Computed values

magnesium oxide [P6₃/mmc, No. 194] | r2SCAN | density: 3.58 g/cm³ | energy above competing phases: 54 meV/atom | cohesive energy: 5.19 eV/atom; vs experiment: MgO (Fm-3m): cohesive energy = 1000 kJ/mol; MgO (periclase, Fm-3m): density = 3.58 g/cm³ (298 K)
MoCo2Zn [Fm-3m], (110) surface | r2SCAN | work function: 4.7 eV
Zr₆GaN₄(130) surface [Cmcm, No. 63] | r2SCAN | surface energy: 1.6 J/m2
Zr4C3O2 [R-3m], (0001) surface | r2SCAN | surface energy: 0.4 J/m2
In₃Ge₂Te₆ [R3̄m, No. 166], no spin | r2SCAN+rVV10 | density: 6.45 g/cm³ | cohesive energy: 3.09 eV/atom | states at Fermi level: 0.279 per eV per atom
Sr₆C₃₂F₇ [R3, No. 146] | r2SCAN | density: 2.75 g/cm³ | energy above competing phases: 59 meV/atom | cohesive energy: 6.75 eV/atom | states at Fermi level: 0.21 per eV per atom
AuCuTi₂Si₂(110) surface [Immm, No. 71] | r2SCAN | surface energy: 1.5 J/m2
Pt₃Ni₂(105) surface [I4/mmm, No. 139] | r2SCAN | work function: 5.1 eV
NiTh₂N [Cmcm, No. 63] | LDA | net magnetic moment: 0.0 μB/atom
Al₇CuAg₇BTe₁₆ [P2, No. 3] | HSEsol | volume: 29 Å³/atom
As₂Te [P3̄m1, No. 164] | r2SCAN+rVV10 | surface energy of the lowest termination of the easiest face: 0.19 J/m² | work function of the lowest termination of the easiest face: 4.27 eV
V₃Te [Pm3̄n, No. 223] | r2SCAN | formation energy: -0.2 eV/atom
sodium stannate [Cmcm, No. 63] | r2SCAN | volume: 15 Å³/atom
LaBi₆RuO₃₂N₈ [Cm, No. 8] | r2SCAN+rVV10 | net magnetic moment: 0.0 μB/atom
Rh₃Ni [Pmmn, No. 59] | r2SCAN | volume: 13 Å³/atom
HfSiAs(001) surface [I4/mmm, No. 139] | BEEF-vdW, on RPBE's structures | adsorption energy of H by BEEF-vdW: -0.37 eV
Be₄Pd₃Ni(111) surface [P4/mmm, No. 123], no spin | r2SCAN | work function: 4.9 eV
Ir16Si9 [Fm-3m] | PBEsol | formation energy: -0.5 eV/atom
SrLi₂GeTe₄(100) surface [I4̄2m, No. 121] | r2SCAN+rVV10 | ionization energy: 5.9 eV
Sr4Ti4Ge5O22 [P21/c] | HSE06 | computed band gap: 3.9 eV
WLa₂O₆(114) surface [I4₁/acd, No. 142] | r2SCAN | surface energy: 0.7 J/m2
Sr3Cl2F4 [I4/mmm] | r2SCAN | net magnetic moment: 0.0 μB/atom
K₂SbOF₅(001) surface [P2₁/m, No. 11] | r2SCAN | surface energy: 0.2 J/m2
TaTi₄Cu₃O₁₂ [P6₃/mcm, No. 193] | r2SCAN | volume: 11 Å³/atom